Simulation summary

Crystal, Space group, Method, Remark, Result
AlZrSbO₆, P4₂nm, r2SCAN meta-GGA, signs depend on the cell's orientation, piezoelectric constant e15 -0.43 C m⁻²; piezoelectric constant e31 -0.23 C m⁻²; piezoelectric constant e33 0.12 C m⁻²
Co-1212 (Sr₂YCu₂CoO₇), -, r2SCAN+U and HSE06, -, "frequency ω of the strongest infrared-active mode 613 cm⁻¹; IR intensity of the most intense mode 959 km/mol; IR intensity summed over all modes 8567 km/mol; ωLO,max 717 cm⁻¹"